formula	case	theory	remark	transition level below conduction band (+1/-1) [eV]
O-site N dopant in low-density a-InGaZnO4 (4.75 g/cc)	site: O, original bonds: O–In 2.11 Å, O–In 2.14 Å, O–In 2.26 Å	HSE06 (relaxed in HSE06)	a learned potential made the glass; not checked against measurements, and a related check on crystals missed; the RPA puts such levels lower in energy; one site in one model	0.88